## hexagonal gallium(III) nitride, In_Ga–Mn_Ga pair, charge +1, spin 3/2, about C1 symmetry, nucleus: Ga with 4 N at 1.92 to 1.95 Å, 3.26 Å from the atom with the most spin
hybrid DFT (HSE06) results
remark: the isotropic part lacks core polarization
principal ⁶⁹Ga hyperfine value (smallest in size): 23.9 MHz
principal ⁶⁹Ga hyperfine value (middle in size): 24.4 MHz
principal ⁶⁹Ga hyperfine value (largest in size): 30.0 MHz